Simulation summary

Q: What does PBE give for Pb$_3$S$_2$Se in P$\bar{3}$m1 (remark: doubtful: the gap is so narrow that the bands may be inverted)?
A: The directionally averaged hole effective mass (harmonic mean) is 0.105 m₀.